First-principles data

Task: estimate the r2SCAN+rVV10 on rescaled rev-vdW-DF2 geometries result for outward N diffusion at the RhSi(011) surface (MnP structure, Si termination) (b < a < c setting, least strongly bound N of an adlayer of 5.1 nm⁻² (4/cell), others kept on the surface, most stable subsurface site (≤ 2.15 Å deep) → most stable surface site) (remark: not checked against measurements; the saddle leads to a state with another adatom moved).
Answer: overall barrier (without zero-point energy) 1.16 eV

Q: What does r2SCAN+rVV10 give for a wurtzite ZnO (0001) slab model (space group P63mc, 6 cation layers, no substrate) ((2×2) cell, Cl⁻(ads) on the + face, H⁺(ads) on the − face, 3 of each per 36 Å²) (remark: not checked against measurements; unsure, as the film's gap is nearly or fully closed in r2SCAN+rVV10; includes the effect of the field from its faces' net charge)?
A: The excess energy per surface area (mean of both faces, relative to the crystal and free HCl at 0 K) is 0.468 J/m² and the energy relative to the bulk wurtzite (P63mc) phase and free HCl at 0 K is 88.1 meV per cation.